- bare W(110) surface, one impact of a neutral 25 eV F atom, incident along the normal, on a line that passes 0.87 Å from W at the top and 0.84 Å from W 2.1 Å below the top, slab at 0 K: r2SCAN molecular dynamics (remark: not checked against measurements; one trajectory, not a mean) final kinetic energy of the scattered F atom 17.71 eV, final-to-initial energy ratio of scattered F 70.8 %, outgoing angle of the reflected fluorine atom with respect to the surface normal 61 deg, θ_scat of reflected F (measured from the incident direction) 119 deg